Simulation summary

1. Mg4Co (Ibam): DFT-r2SCAN unscreened plasma frequency 4.70 eV, square root of the mean-square Fermi velocity 6.91 ×10⁵ m/s, product of electrical resistivity ρ and carrier mean free path λ 17.9 ×10⁻¹⁶ Ω m², ω_p,min 4.33 eV, ω_p,max 5.11 eV, electrical resistivity times electron mean free path (ρ·λ) for transport along the best axis 14.9 ×10⁻¹⁶ Ω m²
2. L12 LaTl3 (Pm-3m): DFT-r2SCAN B_0 50 GPa